Calculations on the (100) tetragonal CuIn2PS2 surface [#119] (4.0 Å thick) with GGA-PBE yield a calculated bandgap energy of 0.85 eV. With GGA-PBEsol, we obtain for tetragonal ordered Ca0.5Sr0.5O2 [#97] an average volume per atom of 12.4 Å3/atom. With GGA-PBEsol, we obtain for cubic ordered KBr0.75Cl0.25 [#229] a K_0 of 19 GPa. With HSE, we obtain for a neutral Li_{Mg} center in half-Heusler LiMgBi (simulation box of 24 atoms) (remark: doubtful) a total spin moment m_s of the cell of 0.249 Bohr magnetons and a maximum local spin moment of 0.039 Bohr magnetons. Calculations on the (001) rock-salt ZrN surface [#225] (6.8 Å thick) with WC yield a N(E) within ~0.2 eV of E_F of 0.311 states/eV per atom. With GGA-PBEsol, we obtain for Zn2CdSSe2 [P1] an average volume per atom of 23.1 Å3/atom. Calculations on the (11-20) trigonal Al2NP surface [#156] (6.9 Å thick) with HSE06+D3(BJ) yield an ionisation energy of 5.77 eV. Calculations on neutral interstitial vanadium in hexagonal MoVS4 [#187] (simulation box of 24 atoms) with PBE+D3(BJ) yield a N(E) within ~0.4 eV of E_F of 0.383 states/eV per atom, a spin polarization near the Fermi level of 36.88 %, a total spin moment m_s of the cell of 1.37 Bohr magnetons and a maximum local spin moment of 1.218 Bohr magnetons. With PBE+D3(BJ), we obtain for a sheet of TbLaTe6 [Amm2] (2 layers) (remark: not the ground state) a net magnetic moment μ of 0.75 Bohr magnetons per atom. Calculations on orthorhombic Li3AgAuF5 [#44] with r²SCAN (remark: doubtful) yield a N(E) within ~0.4 eV of E_F of 0.147 states/eV per atom. With GGA-PBEsol, we obtain for hexagonal ordered Ta0.5Nb0.5N [#187] a unit-cell edge length a of 2.929 Å and a unit-cell parameter c of 5.730 Å. Calculations on the (001) Mo surface (7.8 Å thick) with GGA-PBEsol yield a N(E) within ~0.2 eV of E_F of 1.382 states/eV per atom.